With r2SCAN meta-GGA, we obtain for Ba4CuZn intermetallic (P4/mmm) a bulk resistivity at room temperature of 72.7 μΩ cm.
With r2SCAN meta-GGA, we obtain for MgPtZn intermetallic (Amm2) a volume per atom of 15.2 Å³/atom.
With HSE06 hybrid DFT, we obtain for magnesium cadmium copper oxide (MgCdCu2O4) (R3m) a max. atomic spin moment ms of 0.769 μB.
With HSE06 hybrid DFT, we obtain for ZnAu (R-3m) (4 + 4 superlattice) a DOS near EF (about ±0.4 eV) of 0.263 states/eV per atom.